DFT results

- InN, substitutional erbium on the indium site: DD-RSH-CAM shortest Er–N separation, defect charge 0 2.22 angstrom, displacement of Er from the lattice site in charge state 0 0.02 angstrom